First-principles data

Task: estimate the r²SCAN+rVV10 result for the reaction O-Si(nPr)(OMe)2* + H → O-Si(OMe)2* + C3H8 (ligand's removal by a hydrogen atom; following O-H* + Si(nPr)(OMe)3 → O-Si(nPr)(OMe)2* + MeOH; the grafted Si is bonded to one O of the surface) on α-cristobalite SiO2(101) surface with a single-silanol density of 4.9 nm⁻² (1.63 nm² simulation cell) (remark: not checked against measurements).
Answer: surface reaction barrier from the adsorbed reactant, E_act 1.19 eV, ΔE_TS with reactants at infinite separation as reference 1.15 eV, activation energy of the reverse reaction starting from the adsorbed products 1.86 eV and overall energy barrier including desorption (largest rise from any state to a later one) 1.19 eV